crystal & symmetry & case & method & remark & result & expt. \\
\hline
CoPtNi$_{3}$Al$_{3}$ intermetallic & No. 6 & neutral $\mathrm{C_{i}}$, 24-atom host supercell, chemical potentials taken from the elemental phases & MS0 & doubtful: it includes the strain energy of another functional's geometry & E$_{f}$ 2.04 eV & - \\
ZrAg$_{2}$ intermetallic & No. 139 & - & r2SCAN+SOC & - & density of states within about 0.2 eV of the Fermi energy 0.527 states/eV per atom; mean magnitude of the group velocity on the Fermi surface 2.460 10⁵ m/s & - \\
Ba$_{3}$Zr$_{2}$TaO$_{9}$ (barium zirconium tantalum oxide) & No. 164 & neutral $\mathrm{Ba_{Zr}}$, 30-atom host supercell, chemical potentials taken from the elemental phases & DFT (LDA) & doubtful: it includes the strain energy of another functional's geometry & E$_{f}$ 2.43 eV & - \\
2H-AlP & - & - & HSE06@PBE & - & calculated energy gap 2.67 eV & AlP (adamantine, F-43m): band gap 2.41 eV (300 K) \\
ordered Ga$_{0.25}$Al$_{0.75}$Sb & No. 9 & $\mathrm{Ti_{Al}}$ (site 1 of 3), substituted fraction x = 1/12 & DFT (r2SCAN) & - & cell parameter a 8.730 Å; lattice parameter b 17.45 Å; length of lattice vector c 7.582 Å; average bond length at the dopant site (4 nearest neighbors) 2.733 Å; volume change per atom 0.680 % & - \\
BaRh$_{2}$In intermetallic & - & (10-10) film, film thickness ~12 Å, plane indexed on the ordered lattice, Co replacing the outermost Rh atoms & HSE12 & - & density of states within about 0.2 eV of the Fermi energy 0.379 states/eV per atom; near-E$_{F}$ spin polarization -4.12 %; highest spin moment of any atom 2.028 μ_B & - \\
TaW3Mo4 & Immm & (010) surface, 8.9 Å film & DFT-PBEsol & - & density of states within about 0.2 eV of the Fermi energy 0.724 states/eV per atom & - \\
ordered Al$_{0.5}$Ga$_{0.5}$ & No. 166 & neutral $\mathrm{V_{Al}}$, -1.5% biaxial strain in the (0001) plane (cubic {111}), 32-atom supercell, Al-rich conditions & hybrid DFT (HSE06) & doubtful: it includes the strain energy of another functional's geometry & E$_{f}$ -0.02 eV & - \\
In5GaN4As2 & Cm & neutral Ga interstitial, 24-atom cell & hybrid DFT (HSE06) & - & density of states within about 0.4 eV of the Fermi energy 0.099 states/eV per atom & - \\
LaYPd$_{5}$Ga$_{2}$ intermetallic & No. 123 & $\mathrm{Si_{Ga}}$, substituted fraction x = 1/8 & DFT (r2SCAN) & - & cell parameter a 4.252 Å; length of lattice vector c 9.176 Å; average bond length at the dopant site (5 nearest neighbors) 2.398 Å; volume change per atom -0.454 % & - \\
Bi$_{3}$InS$_{6}$ (bismuth indium sulfide) & No. 11 & (010) face, slab thickness = 6.0 Å & DFT-PBEsol & - & calculated minimum direct band gap 1.338 eV & - \\
Ti$_{2}$Ga$_{3}$ intermetallic & No. 83 & - & PET-MAD-S 1.6 (machine-learned potential) & - & enthalpy of formation -0.51 eV/atom & - \\
Ba$_{3}$ZnInGe$_{2}$ (barium zinc indium germanide) & No. 15 & - & DFT (r2SCAN) & - & enthalpy of formation -0.60 eV/atom & - \\
WCo$_{8}$ intermetallic & No. 139 & - & r2SCAN+rVV10 & - & calculated energy gap 0.00 eV & - \\
V$_{3}$Ni$_{2}$ intermetallic & No. 139 & (110) face, slab thickness = 3.5 Å & DFT (r2SCAN) & - & surface energy σ 2.75 J m⁻² & - \\
ordered Ge$_{0.5625}$Si$_{0.4375}$ & No. 156 & $\mathrm{In_{Ge}}$ (site 6 of 9), substituted fraction x = 1/27 & PET-OMat-S (machine-learned potential) & - & ΔE$_{sub}$ 0.97 eV & - \\